Simulation summary

Crystal, Case, Theory, Remark, Energy of the parent bulk crystal relative to the bulk monoclinic (P21/c) phase [meV per cation]
free-standing (112) slab of tetragonal (P42/nmc) ZrO₂ with 8 cation layers, "indexed on a 3.6 × 3.6 × 5.2 Å cell, with 1 HCl taken up on each face per 37 Å² cell", r2SCAN+rVV10, not checked against measurements, 60.9
free-standing (101) slab of tetragonal (P42/nmc) HfO₂ with 5 cation layers, "indexed on a 3.6 × 3.6 × 5.2 Å cell, with 4 × (O replaced by NH) on each face per 45 Å² cell", r2SCAN+rVV10, not checked against measurements, 127.8
free-standing (001) slab of polar orthorhombic (Pca21) Hf₀.₅Zr₀.₅O₂ with 6 cation layers, "polar axis c, Hf and Zr in alternate planes, with 1 × (O replaced by NH) on each face per 26 Å² cell, faces named by its polarization as cut", LDA on r2SCAN+rVV10 geometries, not checked against measurements, 43.9